compound  symmetry  system  method  vacuum work function [eV]
Ni4Ir3  I4/mmm  (001) surface, ending in Ni over Ir and Ir  r²SCAN  4.56